{"formula": "β-phase Si3N4(0001) with surface group densities of 6.0 nm⁻² (NH2) and 6.0 nm⁻² (NH)", "case": "reaction N-H* + SiCl4 → N-SiCl3* + HCl (first ligand exchange), slab model with a 1.50 nm² lateral cell", "xc": "ωB97M-V//r2SCAN+rVV10", "remark": "r2SCAN+rVV10 missed its lab check on barriers; a lower path may exist", "kinetic barrier, largest minimum-to-TS energy rise [eV]": 0.22, "saddle-point energy relative to the separated reactants [eV]": -0.21, "reverse barrier (from the adsorbed state) [eV]": 0.24}
{"formula": "Si(100)-(2×1), with one H on each dimer atom", "case": "reaction Si-H* + BCl3 → Si-Cl* + BHCl2 (ligand's swap with surface hydrogen), 1.18 nm² cell", "xc": "HSE06-D3(BJ)//r2SCAN+rVV10 with a CCSD(T) cluster correction", "remark": "not checked against measurements", "E(TS) − E(adsorbed reactants) [eV]": 0.74, "relative energy of the TS (separated reactants = 0) [eV]": 0.41, "Ea,rev (from adsorbed products) [eV]": 0.81, "overall kinetic barrier (largest E_later − E_earlier over all pairs of states, counting desorption) [eV]": 0.74}
{"formula": "Ge(001)-(2×1):H", "case": "reaction GaCH3(g) + H* → GaH(CH3)* (insertion in a surface bond) at a surface Ge atom, slab model with a 2.56 nm² lateral cell", "xc": "rev-vdW-DF2//r2SCAN+rVV10", "remark": "not checked against measurements; a lower path may exist", "surface reaction barrier from the adsorbed reactant, E_act [eV]": 0.59, "saddle-point energy relative to the separated reactants [eV]": 0.06, "energy barrier of the reverse step [eV]": 1.27}
{"formula": "OH-terminated α-cristobalite SiO2(101), 4.9 single SiOH/nm²", "case": "reaction O-Co(iPr-amd)* + HCOOH → O-Co(O2CH)* + HiPr-amd (co-reactant's ligand exchange; following O-H* + Co(iPr-amd)2 → O-Co(iPr-amd)* + HiPr-amd; the grafted Co is bonded to one O and one OH of the surface; iPr-amd = N,N'-diisopropylacetamidinato), slab model with a 1.63 nm² lateral cell", "xc": "r2SCAN+rVV10", "remark": "this method missed its lab check on barriers; a lower path may exist; the reference surface isn't in its lowest form; the reference surface relaxed to a lower form", "surface reaction barrier from the adsorbed reactant, E_act [eV]": 0.16, "saddle-point energy relative to the separated reactants [eV]": -0.59, "activation energy of the reverse reaction starting from the adsorbed products [eV]": 0.89, "overall kinetic barrier for reaction and desorption (largest cumulative climb between any state and a later one) [eV]": 1.74}
{"formula": "Si(110) (rest of the surface covered with H)", "case": "reaction GeCl3* + H* → GeCl2* + HCl(g) (elimination from an adsorbed fragment; the group's Cl leaves with the other site's H, and its Ge atom bonds to that site) at two bonded surface atoms (Ge-GeCl3 and Ge-H), simulation box cross-sectional area: 1.25 nm2", "xc": "rev-vdW-DF2//r2SCAN+rVV10", "remark": "not checked against measurements; the saddle may be that of another motion", "energy barrier [eV]": 1.67, "Ea,rev (from adsorbed products) [eV]": 0.04, "overall kinetic barrier (largest E_later − E_earlier over all pairs of states, counting desorption) [eV]": 1.90}